DFT results

Within r²SCAN+rVV10, calcium protactinium plutonium arsenide (Ca2PaPuAs4) in P2/m is found to have a saturation magnetic polarisation Js of 0.28 T and a spin polarization ratio at the Fermi level of 99 %.
C12H16N6NiO2S2 in P-1 was studied in r²SCAN+rVV10, where its saturation magnetic polarisation Js equals 0.058 T.
intermetallic VFe4Ga in C2/m was studied in r²SCAN, where its saturation magnetic polarisation Js equals 1.27 T and its spin polarization ratio at the Fermi level equals -13 %.
intermetallic Ca2LaPd in Pnma was studied in r²SCAN, where its saturation magnetic polarisation Js equals 0.055 T and its spin polarization ratio at the Fermi level equals 12 %.
NiAs-type chromium(II) selenide in P6_3/mmc was studied in r²SCAN, where its saturation magnetic polarisation Js equals 1.21 T and its spin polarization ratio at the Fermi level equals 100 %.
intermetallic Fe2Pd5Pt2 in C2/m was studied in r²SCAN, where its saturation magnetic polarisation Js equals 0.80 T and its spin polarization ratio at the Fermi level equals -48 %.
ordered TaSe0.5S1.5 in P-6m2 was studied in r²SCAN+rVV10, where its saturation magnetic polarisation Js equals 0.13 T and its spin polarization ratio at the Fermi level equals -42 %.
Within r²SCAN+rVV10, PdH2S4O14 in P2_1/c is found to have a saturation magnetic polarisation Js of 0.092 T.
Within r²SCAN, Al3Np(BO3)4 in C2 is found to have a saturation magnetic polarisation Js of 0.25 T.
mercury chromium selenide (HgCr5Se8) in C2/m was studied in r²SCAN, where its saturation magnetic polarisation Js equals 0.54 T and its spin polarization ratio at the Fermi level equals 99 %.
CrFe2Ir in I4/mmm was studied in r²SCAN, where its saturation magnetic polarisation Js equals 0.65 T and its spin polarization ratio at the Fermi level equals -58 %.
Within r²SCAN+rVV10, intermetallic Sr8NiCu2 in C2/m is found to have a saturation magnetic polarisation Js of 0.003 T and a spin polarization ratio at the Fermi level of -20 %.
Within r²SCAN+rVV10, C22H42N4NiO6 in P-1 is found to have a saturation magnetic polarisation Js of 0.041 T.
Within r²SCAN, intermetallic WMnNi14 in P4/mmm is found to have a saturation magnetic polarisation Js of 0.74 T and a spin polarization ratio at the Fermi level of -63 %.
sodium plutonium oxide (Na5PuO6) in C2/m was studied in r²SCAN, where its saturation magnetic polarisation Js equals 0.076 T.
Within r²SCAN+U, thallium strontium plutonium chloride (Tl2SrPuCl8) in P-1 is found to have a saturation magnetic polarisation Js of 0.11 T.
yttrium silicide (Y11Si10) in I4/mmm was studied in r²SCAN, where its saturation magnetic polarisation Js equals 0.015 T and its spin polarization ratio at the Fermi level equals 4 %.
Within r²SCAN, scandium indium silicide (Sc6InSi2) in Immm is found to have a saturation magnetic polarisation Js of 0.13 T and a spin polarization ratio at the Fermi level of 50 %.
silver vanadium fluoride (Ag2VF8) in C2/m was studied in r²SCAN+rVV10, where its saturation magnetic polarisation Js equals 0.080 T and its spin polarization ratio at the Fermi level equals -100 %.
Within r²SCAN+rVV10, calcium bismuth phosphide (Ca6Bi2P) in P2_1/c is found to have a saturation magnetic polarisation Js of 0.038 T and a spin polarization ratio at the Fermi level of 50 %.
Within r²SCAN, scandium rhodium telluride (Sc6RhTe2) in P-62m is found to have a saturation magnetic polarisation Js of 0.058 T and a spin polarization ratio at the Fermi level of -14 %.
Mn6NiRh5 in Immm was studied in r²SCAN, where its saturation magnetic polarisation Js equals 1.83 T and its spin polarization ratio at the Fermi level equals 65 %.
CoPtSb6 in C2/m was studied in r²SCAN+rVV10, where its saturation magnetic polarisation Js equals 0.048 T and its spin polarization ratio at the Fermi level equals 37 %.
intermetallic UFe5Sn in Pnma was studied in r²SCAN, where its saturation magnetic polarisation Js equals 1.03 T and its spin polarization ratio at the Fermi level equals -36 %.
Within r²SCAN, lithium americium oxide (LiAm2O3) in Immm is found to have a saturation magnetic polarisation Js of 1.89 T and a spin polarization ratio at the Fermi level of 100 %.
Within r²SCAN, intermetallic Sc3CoNi8 in R3m is found to have a saturation magnetic polarisation Js of 0.23 T and a spin polarization ratio at the Fermi level of -52 %.
Within r²SCAN, intermetallic VFe5Ni6 in C2/m is found to have a saturation magnetic polarisation Js of 1.36 T and a spin polarization ratio at the Fermi level of -28 %.
indium neptunium bromide (In2NpBr8) in C2/m was studied in r²SCAN+rVV10, where its saturation magnetic polarisation Js equals 0.086 T.
Cs4NpBr7 in C2/m was studied in r²SCAN+U, where its saturation magnetic polarisation Js equals 0.085 T.
intermetallic Co2IrPt in R-3m was studied in r²SCAN, where its saturation magnetic polarisation Js equals 1.08 T and its spin polarization ratio at the Fermi level equals -67 %.
Cs2CrVS4 in Fddd was studied in r²SCAN+rVV10, where its saturation magnetic polarisation Js equals 0.25 T.
Within r²SCAN, intermetallic MnFe2Ir in I4/mmm is found to have a saturation magnetic polarisation Js of 0.54 T and a spin polarization ratio at the Fermi level of -36 %.